Ti2AlC in P63/mmc, B migration by the interstitial mechanism, at the highest saddle for diffusion within the (001) plane, B next to 3 Al and 2 Ti, host Al displaced off the lattice sites
functional: r2SCAN
shortest B-Al distance: 2.10 Å
shortest B-Ti distance: 2.40 Å
distance of B from the nearest ideal Al site (a vacated one): 0.91 Å
length of B's hop: 3.06 Å

interstitial B at the L1_2 Al$_{3}$Sc Σ5 (210)[001] symmetric tilt grain boundary, solute coverage 2.68 atoms/nm²
functional: r2SCAN
remark: the solute changed the boundary's structure
shortest B-Al distance: 2.21 Å
shortest B-Sc distance: 2.52 Å
expansion normal to the boundary, relative to the clean one: 0.04 Å